Calculated properties

CdCuGeSiO<sub>6</sub> in R3; r²SCAN+rVV10; calculated band gap E<sub>g</sub> 0.0 eV